indium rhodium telluride (InRhTe2) (P-3m1) / DFT-r2SCAN / phonon-limited resistivity at 300 K along the best direction in r2SCAN 32.86 μΩ cm / ratio of the highest to the lowest resistivity by direction in r2SCAN 1.92 / phonon-limited resistivity at 77 K by Ziman's formula in r2SCAN 8.41 μΩ cm / rise of the phonon-limited resistivity with temperature at 300 K in r2SCAN 0.34 % per K / Drude lifetime of the electrons at 300 K 10.3 fs / plasma energy in r2SCAN 3.48 eV